Calculated properties

PBEsol on HSE06 geometries run on baddeleyite (zirconium(IV) oxide), substitutional Cl on the O site complexed with substitutional C on the O site, charge -2, spin 1/2, on the O site with 4 Zr at a mean 2.21 Å and the O site with 3 Zr at a mean 2.09 Å, about C1 symmetry, nucleus: Zr with 7 O at 2.02 to 2.31 Å, 3.27 Å from the atom with the most spin (remark: hardly checked against measurements for such a metal; much of the isotropic part may be the PAW potential's error; the isotropic part is numerically unsure by about 3 MHz; the orbital term is left out, and may be large; the isotropic part lacks core polarization) finished: isotropic ⁹¹Zr HFCC = 4.26 MHz